Simulation summary

Within r2SCAN+rVV10, CoH6KRb2 (Fm-3m) (remark: doubtful: it includes the strain energy of another functional's geometry) is found to have an E_f of -0.31 eV/atom. In6N2PTi6 (C2/m) was studied in r2SCAN meta-GGA, where its E_f equals -0.82 eV/atom. Within rev-vdW-DF2, RhSiTi (Pnma) (remark: doubtful: it includes the strain energy of another functional's geometry) is found to have an E_f of -0.93 eV/atom. Within r2SCAN+D3(BJ), Mo2S10Ta2W (Cm) is found to have an E_f of -1.13 eV/atom. CoScZr2 (Pnma) was studied in DFT-LDA (remark: doubtful: it includes the strain energy of another functional's geometry), where its E_f equals -0.19 eV/atom. PtCoNiCuRu4 (I4mm) was studied in r2SCAN meta-GGA (remark: doubtful), where its E_f equals 0.21 eV/atom. LiO3Ru (C2/m) was studied in RPA@r2SCAN, where its E_f equals -1.25 eV/atom. Within HSE06 hybrid DFT, SrCuNiP2 (I-4m2) (remark: doubtful: it includes the strain energy of another functional's geometry) is found to have an E_f of -0.71 eV/atom. Br2Cs2I4Ta (C2/m) was studied in r2SCAN meta-GGA (remark: doubtful: it includes the strain energy of another functional's geometry), where its E_f equals -1.38 eV/atom. AlPTi3 (Cmcm) was studied in BEEF-vdW, where its E_f equals -0.57 eV/atom. Within r2SCAN+SOC, Ba2ZnAl (R3m) is found to have an E_f of -0.20 eV/atom. Within MACE-MPA-0 (machine-learned potential), CrNb2W2 (C2/m) is found to have an E_f of 0.01 eV/atom. Within MS0, InSSe2Y4 (I4/mmm) is found to have an E_f of -1.62 eV/atom. Within DFT-LDA, Sc2Mo2C3 (C2/m) (remark: doubtful: it includes the strain energy of another functional's geometry) is found to have an E_f of -0.55 eV/atom. MoSe4Ti (C2/m) was studied in optB86b-vdW (remark: doubtful: it includes the strain energy of another functional's geometry), where its E_f equals -0.79 eV/atom. Mg4Ag4Bi3Sb (I4mm) was studied in HSE06 hybrid DFT (remark: doubtful: it includes the strain energy of another functional's geometry), where its E_f equals -0.20 eV/atom.